Calculated properties

formula & space group & system & functional & Ge-Te bond length (most elongated bond of this type) under a tensile strain of 13.5% [Å] & Ge-Te bond length (most elongated bond of this type) under a tensile strain of 15% [Å] & Ge-Te bond length (most elongated bond of this type) under a tensile strain of 18% [Å] & Ge-Te bond length (most elongated bond of this type) under a tensile strain of 21% [Å] & Ge-Te bond length (most elongated bond of this type) under a tensile strain of 24% [Å] \\
\hline
GeTe & R3m & polar rhombohedral structure, in uniaxial strain normal to (0001), lateral lattice held & DFT-r2SCAN & 3.655 & 3.698 & 3.780 & 3.863 & 3.949 \\